crystal & case & theory & remark & result \\
\hline
gas-phase reaction CH3C(O)OH + SiH(NH2)3 → H2 + Si(NH2)3(OC(O)(CH3)) & second reactant: a molecular model of a hydride on nitride; surface modeled: silicon nitride & r2SCAN-D4//ωB97X-D3(BJ) & not checked against measurements & enthalpy change from reactants to products at 298 K -114.0 kJ/mol \\
the gas-phase reaction BMe2(O2CH) → BHMe2 + CO2 & - & r2SCAN-D4//PBE0-D3(BJ) & not checked against measurements & reaction enthalpy change, ΔH$_{rxn}$ (298 K) 75.3 kJ/mol \\